RbKSrCr2O8 in R3m by HLE16 (remark: doubtful) => harmonic mean of the directional hole effective masses 4.157 m0
SbGaO2Se in P4mm, #99 by rMGGAC => harmonic mean of the directional hole effective masses 0.704 m0
orthorhombic AgCNS in Pnnm, -1% uniaxial strain along [001] by DFT-PBEsol => harmonic mean of the directional hole effective masses 0.787 m0, energy relative to the unstrained structure 0.134 meV/atom, uniaxial stress σ (positive in tension) -0.146 GPa
ordered In0.5Al0.5As0.75Sb0.25 in Fmm2, #42 by DFT-PBEsol => harmonic mean of the directional hole effective masses 0.090 m0
davemaoite (monocalcium silicate) in Pm-3m, #221, -4.5% strain along [001], no Poisson relaxation by WC => harmonic mean of the directional hole effective masses 0.857 m0, energy relative to the unstrained structure 25.25 meV/atom, uniaxial stress σ (positive in tension) -21.27 GPa
In2AlTeSe2 in Cm, #8, ε_biax = -2% in the (001) plane by rev-vdW-DF2 => harmonic mean of the directional hole effective masses 0.239 m0, energy relative to the unstrained structure 6.048 meV/atom, ⟨σ_∥⟩ (tension positive) -1.632 GPa
InB3N4 in Amm2, #38, ε_biax = +1.5% in the (010) plane by DFT (r2SCAN) => harmonic mean of the directional hole effective masses 0.629 m0, energy relative to the unstrained structure 6.783 meV/atom, ⟨σ_∥⟩ (tension positive) 7.548 GPa
Na2InH5 (sodium indium hydride) in P4/mmm, #123 by AM05 => harmonic mean of the directional hole effective masses 0.737 m0
C6H12N2PdS4 in P-1, #2, pressurized to 6 GPa by r²SCAN+rVV10 => harmonic mean of the directional hole effective masses 1.979 m0
WTe2 in P-6m2, -1% biaxial strain in the (0001) plane by rev-vdW-DF2 => harmonic mean of the directional hole effective masses 0.664 m0, energy relative to the unstrained structure 2.480 meV/atom, ⟨σ_∥⟩ (tension positive) -1.516 GPa
AgPbSeF in P4/nmm by DFT (r2SCAN) => harmonic mean of the directional hole effective masses 0.630 m0, Hill shear modulus 23.01 GPa, isotropic Young's modulus in the Voigt–Reuss–Hill (VRH) scheme 61.60 GPa, C11 103.3 GPa, C12 49.80 GPa
AgSO3 in P21/m by DFT-PBEsol (remark: doubtful) => harmonic mean of the directional hole effective masses 1.355 m0